First-principles data

When As2OSeS [P1] is calculated with r2SCAN+D4 (remark: doubtful: it includes the strain energy of another functional's geometry), the E_mix (ref. As2OS2 and As2OSe2, both P1) is 12.33 meV/atom.
When As4O2SeS3 [P1] is calculated with HSE06+D3(BJ) (remark: doubtful: the cell and its end members may not have kept one structure), the E_mix (ref. As2OS2 and As2OSe2, both P1) is 5.521 meV/atom.